DFT results

Calculations on an interstitial Mn atom in 2H-WSe2 (P63/mmc, no. 194) with HSE06 (remark: a lower state may be missing; this method missed its lab check on levels) yield a zero-phonon line for hole capture in charge state +1 of 1.01 eV, a dFC (hole capture, initial charge state +1) of 0.02 eV, an emission maximum assuming radiative hole capture by a center of charge +1 of 1.00 eV and a spectral width of the emission at T = 300 K (h⁺ capture, initial q = +1) of 0.07 eV.
Calculations on the gas-phase reaction GeMe3(OiPr) → GeMe3(OH) + propene with transition-state theory on PBE0-D3(BJ) (remark: not checked against measurements) yield a common logarithm of the unimolecular rate coefficient in the high-pressure limit (s⁻¹), 200 °C of -14.5, a common logarithm of the unimolecular rate coefficient in the high-pressure limit (s⁻¹), 300 °C of -9.5 and a common logarithm of the unimolecular rate coefficient in the high-pressure limit (s⁻¹), 400 °C of -6.0.
With r2SCAN+rVV10, we obtain for Zr-substituted anatase TiO2 (1 Zr on Ti sites per 16 formula units) (P-4m2 phase, no external stress) (remark: not checked against measurements) a fractional contribution of oxygen to the valence band edge of 0.97 and a normalised weight w_Ti at the conduction band edge of 0.97.
With PBEsol, we obtain for an ordered substitutional alloy with Mg occupying 1/8 of the Al sites in AlN (P63mc, no. 186) (WZ structure, P3m1 Al7MgN8 cell, charge state q = 0, (10-10)[-12-10] shear loading, other σij = 0) a true stress in shear at 1.4% strain of 1.06 GPa, a true stress in shear at 3.5% strain of 2.73 GPa, a true stress in shear at 7% strain of 5.68 GPa, a true stress in shear at 10.5% strain of 8.43 GPa, a true stress in shear at 14% strain of 10.6 GPa and a true stress in shear at 17.5% strain of 11.9 GPa.
Calculations on anatase-type TiO2 containing 1 oxygen vacancy and 2 Ti-site Bi for every 8 formula units (lowest-energy arrangement identified, zero stress, space group P-1) with r2SCAN+rVV10 (remark: not checked against measurements; the anatase cell is probably only metastable) yield a smallest unit cell dimension of 3.739 Å, a middle lattice parameter of 3.880 Å, a lattice constant along the longest crystallographic axis of 10.418 Å, a Vf.u. of 37.65 Å³ and a maximum ionic displacement relative to the ideal sites of 1.24 Å.
With r2SCAN+rVV10, we obtain for a t-ZrO2 (001) slab in vacuum (P42/nmc, 6 cation layers) (Miller indices referred to a 3.6 × 3.6 × 5.2 Å cell, under +1.5% biaxial strain, clean surfaces) (remark: not checked against measurements; it may have no barrier to the lower form; only metastable; the k-mesh can miss a band edge) an electron affinity from the bulk CBM, averaged over both surfaces of 3.58 eV.
Calculations on anatase-phase TiO2 (I41/amd phase, (001) film, biaxial strain of +2%) with r2SCAN+rVV10 (remark: not checked against measurements) yield a strain energy E_strain relative to the zero-stress cell of 26.6 meV per formula unit and an average in-plane normal stress (positive in tension) of 6.3 GPa.
With transition-state theory on optB88-vdW//r2SCAN+rVV10, we obtain for the reaction C3H9OSi* + H* → C3H10OSi at a full inhibitor layer of (dimethylamino)trimethylsilane (bound by SiMe3(NMe2) + H* → SiC3H9* + C2H7N; 2.8 per nm²) on a-SiO2 with a surface OH coverage of 4.1 per nm² (surface cell area 1.45 nm²) (remark: r2SCAN+rVV10 missed its lab check on layers' densities and losses; a lower path may exist; an unconfirmed saddle; one patch of a glass that a learned potential made; the slab has a lower form; with estimated vibrations) an Arrhenius Ea,fwd at 250 °C of 1.51 eV, a common logarithm of the forward-reaction rate coefficient in s⁻¹ at 250 °C of -1.0 and a base-10 logarithm of the reverse rate coefficient in s⁻¹ at 250 °C of 10.5.
With detailed balance with unit sticking on optB88-vdW//rev-vdW-DF2, we obtain for Al(iPr-amd)I2 adsorbed on Al-terminated θ-CuAl2(001) (iPr-amd: N,N'-diisopropylacetamidinate) (remark: the same calculation in rev-vdW-DF2 missed its lab check on binding energies; some starts fell apart, so it may be short-lived) a desorption rate constant at 200 °C, log10(k/s⁻¹) of 6.3, a desorption rate constant at 300 °C, log10(k/s⁻¹) of 9.0 and a desorption rate constant at 400 °C, log10(k/s⁻¹) of 10.8.
Calculations on a substitutional vanadium impurity at the In site in ZB InP (neutral defect with 2 unpaired electrons, concentration 1 × 10²⁰ cm⁻³) with r2SCAN + T-matrix and Boltzmann transport (remark: this method missed its lab check; leaves out scattering by the defect's spin or reorientation) yield an average rate of phonon scattering by defects at 0.5 THz of 0.029 ns⁻¹, an average rate of phonon scattering by defects at 1 THz of 0.70 ns⁻¹, an average rate of phonon scattering by defects at 1.5 THz of 5.5 ns⁻¹, an average rate of phonon scattering by defects at 2 THz of 24 ns⁻¹ and an average rate of phonon scattering by defects at 3 THz of 86 ns⁻¹.
Calculations on the gas-phase reaction SiCl3(CH2CH2CH3) + Si(O)(OSiH3)3 → SiCl3(CH2CHCH3) + Si(OH)(OSiH3)3 (second reactant: a molecular model of a non-bridging oxygen, which is an Si-O radical; surface modeled: silica) with ωB97X-D3(BJ) yield an O–H internuclear separation for the new bond in the second-listed product of 0.96 Å, a Mayer bond index for the O-H bond formed in the second product of 0.93 and a reaction-site O charge in product 2 (Hirshfeld partitioning) of -0.31 e.
Calculations on Rh (Fm-3m, no. 225) (isotropic in-plane tensile strain, (111) orientation, out-of-plane lattice spacing optimized) with r²SCAN (remark: run without spin, though a magnetic state lies lower at the highest stress; past the first instability in r2SCAN) yield a frequency of the softest non-translational phonon mode in a small supercell under 10% biaxial strain (negative values denote imaginary modes) of -2.48 THz and a frequency of the softest non-translational phonon mode in a small supercell under 12% biaxial strain (negative values denote imaginary modes) of -3.60 THz.